Formula, Symmetry, Case, Functional, Remark, Result
CuSi2P3, Cc, "Tb on Cu's site, in the growth that favours it most", r2SCAN with HSE06 band edges, further charges may be stable, formation energy with Fermi level in mid gap 3.48 eV
monoclinic Ga2O3, -, (Ge_{Ga} + Hf_{Ga}) complex, HSE06, -, binding energy (positive if they attract) (Ge_Ga(+1) + Hf_Ga(+1) → Ge_Ga–Hf_Ga(+2)) -0.32 eV
tetragonal Ta5Si3, -, "(100) face, top layer Ta, then Si", r2SCAN, -, outer atoms move out from slab middle (Ta) -0.18 Å
rhombohedral Sr3CaRhO6, "R-3c, No. 167", "(02-21) face, top layer O, then SrCaO (out of SrCaO2) and O and, on the other side, top layer O (out of SrCaO2), then O and Sr", r2SCAN, -, mean surface energy 1.32 J/m²; mean tensile surface stress averaged over directions 0.4 N/m
monoclinic IrPSeS3, "C2/m, No. 12", -, HSE06, -, calculated layer band gap 2.52 eV
SrRuO3, R-3c, "(0001) surface, ending in half a plane of Ru over SrO3", r2SCAN, -, tensile surface stress averaged over directions -0.6 N/m
beta-Sr2SiO4, "P2_1/c, No. 14", "N_{O} defect, site 4e at 0.29 0.0 0.57", HSE06, -, emission width at 300 K (electron capture at charge 0) 0.76 eV
In6MoO12, R-3, "substitutional terbium on the indium site, under the most favorable growth conditions for the defect", r2SCAN with HSE06 band edges, further charges may be stable, formation energy with Fermi level at valence band top (charge 0) 0.65 eV
Zn2Si2As3P, C2, P vacancy, r2SCAN with HSE06 band edges, further charges may be stable, emission width at 300 K (electron capture at charge +1) 0.23 eV
wurtzite MgSe, "P6_3mc, No. 186", Br_{Se} defect, HSE06, -, transition level above valence band (+1/0) 3.62 eV; transition level below conduction band (+1/0) 0.07 eV
monoclinic Hg2P2Se6, "C2/c, No. 15", "Cl_{Se} defect, site 8f at 0.21 0.11 0.16", DD-RSH-CAM, -, transition level above valence band (+1/-1) 1.46 eV; transition level below conduction band (+1/-1) 0.67 eV
LuCuO2, R-3m, "(01-15) surface, ending in half a plane of LuO2 over Cu", r2SCAN, -, surface energy 1.25 J/m2
monoclinic NiS6F2, "C2/m, No. 12", "(111) face, top layer S, then S, S (out of SF), S (out of SF) and S, from the bulk band edges", r2SCAN+rVV10, -, ionization energy 5.25 eV
Ba2Yb(BO3)2Cl, P21/m, -, r2SCAN, -, calculated band gap 0.93 eV
orthorhombic BaIn2Se4, "Fddd, No. 70", "Mg_{In} defect, site 32h at 0.09 0.3 0.25", r2SCAN+rVV10 with HSE06 band edges, further charges may be stable, zero phonon line (electron capture at charge 0) 2.11 eV; relaxation energy (electron capture at charge 0) 0.64 eV; mean phonon energy (electron capture at charge 0) 18 meV; lower bound on the Huang Rhys factor (electron capture at charge 0) 36.2; classical barrier to nonradiative capture (electron capture at charge 0) 0.84 eV; emission peak if radiative (electron capture at charge 0) 1.47 eV
huntite-type HoAl3(BO3)4, -, "(10-11) face, top layer O, then O and Al, from the bulk band edges", r2SCAN, 4f levels left out, ionization energy 8.06 eV